Calculated properties

Task: estimate the DFT-r2SCAN result for amorphous P0.7Si0.3O2.35 on Si3Ge (remark: a learned potential made the glass; this method failed its lab check).
Answer: insulator density 1.936 g/cm³ and insulator's optical permittivity 1.970